According to LDA, Al,Gd-codoped polar orthorhombic (Pca2_1) HfO₂ with Al on 3.12% and Gd on 3.12% of the cation sites and compensating vacancies on 1.56% of the O sites (zero stress, single Hf₃₀AlGdO₆₃ SQS, homogeneous polarization switching via the tetragonal phase) (remark: the same calculation in r2SCAN+rVV10 missed its lab check; the tetragonal structure is distorted; real films switch at far lower fields) has a homogeneous-switching coercive field from the path's steepest slope, forward of 18.7 MV/cm and an E_c,int from the path's maximum slope, backward direction of 15.9 MV/cm.
At the LDA level, wurtzite Al₀.₆₇Sc₀.₃₃N doped with 16.7% La on the cation sites ((0001) epitaxial film, biaxial strain of +3%, alloy modelled by one Al₂₄Sc₁₆La₈N₄₈ SQS, spatially uniform P reversal passing through hexagonal BN-like layers) (remark: the same calculation in r2SCAN+rVV10 missed its lab check; real films switch at far lower fields) shows a homogeneous-switching coercive field from the path's steepest slope, forward of 13.2 MV/cm and an E_c,int from the path's maximum slope, backward direction of 13.8 MV/cm.
According to r2SCAN+rVV10, the polar Pca2₁ phase of ZrO₂ with 6.25 cat.% Y and compensating vacancies on 1.56% of O sites (Zr₃₀Y₂O₆₃ SQS (one configuration), (111) film strained biaxially by -3%, collective polarization reversal, o-t-o path) (remark: this method missed its lab check; the path passes a structure below both polar states; real films switch at far lower fields) has a homogeneous-switching coercive field from the path's steepest slope, forward of 8.7 MV/cm and an E_c,int from the path's maximum slope, backward direction of 7.1 MV/cm.
At the r2SCAN level, Gd,Ce-codoped polar orthorhombic (Pca2_1) ZrO₂ with Gd on 6.25% and Ce on 3.12% of the cation sites and compensating vacancies on 1.56% of the O sites (cell relaxed to zero stress, single Zr₂₉Gd₂CeO₆₃ SQS, all units switched together through Pbcm, oxygen penetrating the cation planes) (remark: the same calculation in r2SCAN+rVV10 missed its lab check; real films switch at far lower fields) shows a homogeneous-switching coercive field from the path's steepest slope, forward of 14.2 MV/cm and an E_c,int from the path's maximum slope, backward direction of 17.5 MV/cm.
According to PBEsol, the polar Pca2₁ phase of Hf₀.₅Zr₀.₅O₂ with 6.25 cat.% Gd and compensating vacancies on 1.56% of O sites (ε = +1% (biaxial), (001) film, Hf₁₅Zr₁₅Gd₂O₆₃ SQS supercell, uniform P reversal, oxygen moving across the cation planes via a Pbcm structure) (remark: the same calculation in r2SCAN+rVV10 missed its lab check; real films switch at far lower fields) has a homogeneous-switching coercive field from the path's steepest slope, forward of 16.8 MV/cm and an E_c,int from the path's maximum slope, backward direction of 16.3 MV/cm.
According to r2SCAN+rVV10, polar orthorhombic (Pca21) HfO₂ with 12.5% Ce on the cation sites, the dopants filling adjacent cation planes in turn, normal to the b axis (zero stress, Hf₂₈Ce₄O₆₄ supercell, homogeneous polarization switching via the tetragonal phase) (remark: this method missed its lab check; real films switch at far lower fields) has a homogeneous-switching coercive field from the path's steepest slope, forward of 14.3 MV/cm and an E_c,int from the path's maximum slope, backward direction of 14.3 MV/cm.
According to PBEsol, polar orthorhombic (Pca21) Hf0.5Zr0.5O2 with Ti on 6.25% of the cation sites ((001) film at 0% biaxial strain, one quasi-random Hf15Zr15Ti2O64 cell, uniform polarization reversal with oxygen crossing the cation planes, through Pbcm) (remark: the same calculation in r2SCAN+rVV10 missed its lab check; real films switch at far lower fields) has a homogeneous-switching coercive field from the path's steepest slope, forward of 15.4 MV/cm and an E_c,int from the path's maximum slope, backward direction of 15.5 MV/cm.
According to PBEsol, polar orthorhombic (Pca21) HfO2 with Ba on 3.12% of the cation sites and compensating vacancies on 1.56% of the O sites ((001) film at +2% biaxial strain, one quasi-random Hf31BaO63 cell, uniform polarization reversal with oxygen crossing the cation planes, through Pbcm) (remark: the same calculation in r2SCAN+rVV10 missed its lab check; real films switch at far lower fields) has a homogeneous-switching coercive field from the path's steepest slope, forward of 18.2 MV/cm and an E_c,int from the path's maximum slope, backward direction of 17.3 MV/cm.
According to PBEsol, wurtzite GaN with Nd on 8.33% of the cation sites (stress-free, one quasi-random Ga44Nd4N48 cell, uniform polarization reversal through the layered hexagonal structure) (remark: the same calculation in r2SCAN+rVV10 missed its lab check; real films switch at far lower fields) has a homogeneous-switching coercive field from the path's steepest slope, forward of 35.0 MV/cm and an E_c,int from the path's maximum slope, backward direction of 34.7 MV/cm.
At the PBEsol level, Al,Ga-codoped polar orthorhombic (Pca2_1) Hf₀.₅Zr₀.₅O₂ with Al on 6.25% and Ga on 6.25% of the cation sites and compensating vacancies on 3.12% of the O sites (cell relaxed to zero stress, single Hf₁₄Zr₁₄Al₂Ga₂O₆₂ SQS, all units switched together through Pbcm, oxygen penetrating the cation planes) (remark: the same calculation in r2SCAN+rVV10 missed its lab check; the polar phase is strongly distorted; includes an atom's hop to another site; real films switch at far lower fields) shows a homogeneous-switching coercive field from the path's steepest slope, forward of 22.3 MV/cm and an E_c,int from the path's maximum slope, backward direction of 13.7 MV/cm.
According to r2SCAN, wz-GaN:Ca,Ti with 16.7% Ca and 16.7% Ti as percentages of all cation sites (zero stress, single Ga₃₂Ca₈Ti₈N₄₈ SQS, homogeneous polarization switching via the nonpolar h-BN-like phase) (remark: the same calculation in r2SCAN+rVV10 missed its lab check; real films switch at far lower fields) has a homogeneous-switching coercive field from the path's steepest slope, forward of 28.1 MV/cm and an E_c,int from the path's maximum slope, backward direction of 28.0 MV/cm.
According to r2SCAN, wurtzite Al₀.₇₅Sc₀.₂₅N with charge-compensating vacancies on 4.17% of cation sites and 4.17% of N sites (zero stress, single Al₃₄Sc₁₂N₄₆ SQS, homogeneous polarization switching via the nonpolar h-BN-like phase) (remark: the same calculation in r2SCAN+rVV10 missed its lab check; real films switch at far lower fields) has a homogeneous-switching coercive field from the path's steepest slope, forward of 14.6 MV/cm and an E_c,int from the path's maximum slope, backward direction of 16.8 MV/cm.